{"formula": "cubic perovskite BaVO3", "xc": "r2SCAN meta-GGA", "mean V spin magnetic moment including the spin polarization it induces [μB]": 1}
{"formula": "VZn", "sg": "P4/mmm, #123", "xc": "r2SCAN meta-GGA", "remark": "With all its spins parallel, the crystal lies 176 meV per spin above this order in r2SCAN, which is far less than in the model. So its spins don't follow the model, and none of these values can be relied on", "mean V spin magnetic moment including the spin polarization it induces [μB]": 1.74}
{"formula": "K2Mn(SeO4)2·2H2O", "sg": "P-1, #2", "xc": "r2SCAN+U", "mean Mn spin magnetic moment including the spin polarization it induces [μB]": 5}
{"formula": "MnHfSe3", "sg": "Ama2, #40", "xc": "r2SCAN meta-GGA", "mean Mn spin magnetic moment including the spin polarization it induces [μB]": 4.89}
{"formula": "Zr2MnRh", "sg": "P4/mmm, #123", "xc": "r2SCAN meta-GGA", "mean Mn spin magnetic moment including the spin polarization it induces [μB]": 2.06}
{"formula": "BaAgPdF6", "sg": "P1, #1", "xc": "r2SCAN meta-GGA", "mean Pd spin magnetic moment including the spin polarization it induces [μB]": 1}
{"formula": "Sc4BiSb2", "sg": "I-42d, #122", "xc": "r2SCAN meta-GGA", "mean Sc spin magnetic moment including the spin polarization it induces [μB]": 0.74}
{"formula": "Co2FePdSe6", "sg": "R3, #146", "xc": "r2SCAN meta-GGA", "mean Fe spin magnetic moment including the spin polarization it induces [μB]": 2.21}
{"formula": "Sr2BiFeO6", "sg": "P21/c, #14", "xc": "r2SCAN meta-GGA", "mean Fe spin magnetic moment including the spin polarization it induces [μB]": 4.8}
{"formula": "V2Cr2C3", "sg": "C2/m", "xc": "r2SCAN meta-GGA", "mean Cr spin magnetic moment including the spin polarization it induces [μB]": 1.49}
{"formula": "LiCo(SO4)(OH)", "sg": "P21/c, #14", "xc": "r2SCAN+U", "mean Co spin magnetic moment including the spin polarization it induces [μB]": 3}
{"formula": "CoGaAlS4", "sg": "P4122, #91", "xc": "r2SCAN meta-GGA", "mean Co spin magnetic moment including the spin polarization it induces [μB]": 2.93}
{"formula": "BaMnS3", "sg": "C2/c, #15", "xc": "r2SCAN meta-GGA", "mean Mn spin magnetic moment including the spin polarization it induces [μB]": 2.9}
{"formula": "Zr2TiNb", "sg": "P4/mmm, #123", "xc": "r2SCAN meta-GGA", "remark": "With all its spins parallel, the crystal lies 71 meV per spin above this order in r2SCAN, which is far less than in the model. So its spins don't follow the model, and none of these values can be relied on", "mean Ti spin magnetic moment including the spin polarization it induces [μB]": 2.67, "mean Nb spin magnetic moment including the spin polarization it induces [μB]": 1.88}
{"formula": "CoInZrSe3", "sg": "Cmcm", "xc": "r2SCAN meta-GGA", "mean Co spin magnetic moment including the spin polarization it induces [μB]": 1.92}
{"formula": "SrVMoO6", "sg": "P1, #1", "xc": "r2SCAN+U", "mean V spin magnetic moment including the spin polarization it induces [μB]": 1}
{"formula": "NiRuSe4", "sg": "P21/c, #14", "xc": "r2SCAN meta-GGA", "mean Ni spin magnetic moment including the spin polarization it induces [μB]": 1.72}
{"formula": "MnGeF6", "sg": "R-3, #148", "xc": "r2SCAN+U", "mean Mn spin magnetic moment including the spin polarization it induces [μB]": 5}
{"formula": "ScCoRuIn", "sg": "F-43m, #216", "xc": "r2SCAN meta-GGA", "mean Co spin magnetic moment including the spin polarization it induces [μB]": 0.80}
{"formula": "CoNbTe2", "sg": "P21/c, #14", "xc": "r2SCAN meta-GGA", "mean Co spin magnetic moment including the spin polarization it induces [μB]": 1.15}
{"formula": "BaSr2VF8", "sg": "P2/m, #10", "xc": "r2SCAN+U", "mean V spin magnetic moment including the spin polarization it induces [μB]": 3}
{"formula": "RbTl2VI6", "sg": "R3, #146", "xc": "r2SCAN+U+rVV10", "mean V spin magnetic moment including the spin polarization it induces [μB]": 2}
{"formula": "Rb2Cu2MnCl6", "sg": "C2/m, #12", "xc": "r2SCAN+U+rVV10", "mean Mn spin magnetic moment including the spin polarization it induces [μB]": 5}
{"formula": "BeMnSe2", "sg": "I-42d, #122", "xc": "r2SCAN meta-GGA", "mean Mn spin magnetic moment including the spin polarization it induces [μB]": 4.87}